{"formula": "Ta2TiS6", "sg": "P63/mcm, no. 193", "xc": "r²SCAN", "volume [Å³ per atom]": 20}
{"formula": "Zn26PbTe27", "sg": "F-43m, no. 216", "xc": "the study of doping limits (r²SCAN+rVV10, against HSE06's band edges)", "p-type doping limit above the VBM [eV]": -0.79, "CBM energy minus n-type Fermi-level pinning energy [eV]": 1.30}